[r²SCAN] tetragonal Ni4Zn3 (I4/mmm, No. 139): elastic constant C33 = 187.3 GPa, elastic constant C44 = 86.83 GPa, Hill-averaged Poisson ratio = 0.333, speed of sound (longitudinal, polycrystalline) = 5.189 km s⁻¹, vt (polycrystal) = 2.598 km s⁻¹, Debye temperature ΘD from the average sound velocity = 383.4 K